monoclinic As3O2PTe4 (space group Cm) by MN12-SX → calculated bandgap energy 0.87 eV